Simulation summary

beta-Ga2O3 (C2/m), Li on Ga's site next to interstitial H, in its lowest form at each charge by DD-r2SCAN (remark: the supercell may bias an open shell's anisotropy; not checked against measurements) => lowest principal value of the force dipole tensor at defect charge q = +1, Fermi level at the top of the valence band (positive when it dilates the crystal) -1.3 eV, P2 (principal elastic dipole components ordered P1 ≤ P2 ≤ P3, positive = expansive), q = +1, EF = E_VBM 3.3 eV, P1 in the +1 charge state for EF = Ev (elastic dipole principal values ordered P1 ≥ P2 ≥ P3, positive for dilatation of the crystal) 10.4 eV
calcium-doped ZrO2, monoclinic P21/c polymorph, 3.12% cation-site substitution, 1.56% of O sites vacant as compensation, clamped to the polar phase's (001) plane at -2% biaxial strain, in its own lowest orientation, one quasi-random Zr31CaO63 cell by r2SCAN+rVV10 => average Bader charge of Ca 1.56 e, average Bader charge of Zr 2.67 e, average Bader charge of O -1.34 e
bare RuAl(110) surface, C atom (bonded to 3 C, and to Ru of the surface) of intact adsorbed Ru(EtCp)2, coverage 1.00 per nm² by PBEsol ΔSCF on r2SCAN+rVV10 geometries (remark: its lab check passed, but had no case like this; partly dissociated, with a bond stretched by over 18%; at best metastable, as a reacted form is lower) => EB(C 1s) (EF = 0, calibrated to one experimental line) 284.51 eV
Ce-substituted Hf0.5Zr0.5O2 with the tetragonal P42/nmc structure and an Ce cation fraction of 6.25%, stress-free, one quasi-random Hf15Zr15Ce2O64 cell by r²SCAN (remark: the same calculation in r2SCAN+rVV10 missed its lab check) => energy relative to the polar orthorhombic Pca2_1 phase 45.6 meV per formula unit